DFT results

We ran DFT-r2SCAN on Nb4MoAl [P4/mmm] and found that its ρ_calc is 7.980 g/cc, its average nearest-neighbor distance ⟨d_NN⟩ is 2.807 Å, its unit-cell parameter a is 3.331 Å, its unit cell dimension c is 9.273 Å and its average Nb-site bond length (14 nearest neighbors) is 3.005 Å.

When AuInTe2 [R3m] is calculated with DFT-PBEsol, the lowest zone-center optical phonon frequency (negative if imaginary) is 23.78 cm-1.